Calculated properties

## YNiGe3 (Cmmm)
r2SCAN results
√⟨u²⟩ per Cartesian component for Y at 0 K: 0.038 Å
√⟨u²⟩ per Cartesian component for Ni at 0 K: 0.041 Å
√⟨u²⟩ per Cartesian component for Ge at 0 K: 0.042 Å